otherwise H-covered Si(001)-2×1, band of the rock of SiH3 bonded to Ge (2 modes per cell) at the reacting site after the step SiH3CH3(g) → SiH3* + CH3* (at neighbouring atoms of two dimers in one row (bare Ge and bare Ge)), 2.4 nm² cell by r2SCAN+rVV10 (remark: the product may have lower forms) -> harmonic frequency ω of the band's lowest-frequency mode 507 cm^-1, upper end of the band's harmonic frequency range 512 cm^-1